Computed values

crystal	space group	system	method	remark	work function [eV]	experimental value
hexagonal Ge2MoTi	P-6m2, no. 187	(010) surface plane, 9.1-Å-thick slab	revPBE	-	3.8	-
monoclinic N4Ti3Zr	C2/m, no. 12	(010) surface plane, 4.6-Å-thick slab	PBEsol	-	3.2	-
Ta	-	thin (110)-oriented layer, roughly 9 Å in thickness, outermost Ta sites occupied by Mo	PBE	-	4.3	-
GaSe	-	neutral gallium vacancy in a sheet, calculated in a cell of 36 atoms	PBE+D3	-	5.5	-
monoclinic MoReS4	Pm, no. 6	freestanding sheet, 2L	LDA	-	4.7	-
InTe	-	Cd substituting for In in a sheet, 1 in 18	PBE	doubtful	4.9	-
rhombohedral ClINi	R3m, no. 160	freestanding sheet, 3L	optB88-vdW	doubtful	4.8	-
AgLi	-	thin (110)-oriented layer, with a thickness of about 11 Å	PBEsol	-	3.6	-
trigonal AgInSn	P3m1, no. 156	(11-20) surface plane, 3.5-Å-thick slab	LDA	-	4.6	-
MnSb	-	thin (11-20)-oriented layer, roughly 8 Å in thickness, outermost Mn sites occupied by Ni	PBE	-	4.7	-
trigonal S8SnTi3	P-3m1, no. 164	freestanding sheet, 2L	LDA	-	6.3	-
B1 CGe	-	(001) surface plane, 8.7-Å-thick slab	LDA	-	4.7	-
tetragonal AlGaNiPd	P4mm, no. 99	(110) surface plane, 6.2-Å-thick slab	PBEsol	-	4.8	-
PtPd	-	(101) film, about 14 Å thick ({111} on the underlying cubic axes), with Co for the outermost Pt	PBEsol	-	5.1	-
monoclinic GeSi3TiV	C2, no. 5	(100) surface plane, 4.2-Å-thick slab	PBE	-	4.5	-
tetragonal NiPtSi2	P4mm, no. 99	(110) surface plane, 4.6-Å-thick slab	PBEsol	-	5.0	-
Ta2PdSe6	C2/m	sheet, 1 layer	PBE+D3(BJ)	-	5.1	-
monoclinic AuIn2Sn2	C2/m, no. 12	(001) surface plane, 19.1-Å-thick slab	PBEsol	-	4.0	-
NTa	-	thin (10-10)-oriented layer, roughly 8 Å in thickness, outermost Ta sites occupied by W	PBE	-	4.5	-
Ni2GaSb	Pmn21	(100) surface, 3.7 Å film	PBE	-	4.5	-
rhombohedral HfSi2Ti	R-3m, no. 166	(11-20) surface plane, 5.7-Å-thick slab	PBE	-	4.4	-
χ-Co3W	-	(0001) surface plane, 6.1-Å-thick slab	PBEsol	-	5.2	-
HfSeTe	P3m1	sheet, 1 layer	PBE+D3(BJ)	-	4.8	-
t-Te	-	(0001) surface plane, 13.9-Å-thick slab	PBEsol	-	4.6	Te (P3121): work function = 4.73 eV (thermal work function)
hexagonal C2HfZr	P-6m2, no. 187	(11-20) surface plane, 6.7-Å-thick slab	PW91	-	3.1	-
tetragonal AlCo2Ga	P4/mmm, no. 123	(110) surface plane, 8.0-Å-thick slab	PBEsol	-	5.0	-
WSi2	-	(0001) film, about 9 Å thick, with As for the outermost Si	RPBE	-	4.0	-
InGaNSb	Cm	sheet, 1 layer	r2SCAN+rVV10+SOC	doubtful	4.6	-
FePTe3	C2/m	sheet, 1 layer	PBEsol	doubtful	4.7	-
rhombohedral CNTiV	R3m, no. 160	(11-20) surface plane, 7.3-Å-thick slab	LDA	-	4.0	-
orthorhombic AsGa3Sb2	Imm2, no. 44	(100) surface plane, 6.4-Å-thick slab	LDA	-	4.9	-
GeI2	-	neutral germanium vacancy in a sheet, calculated in a cell of 36 atoms	PBE	-	6.0	-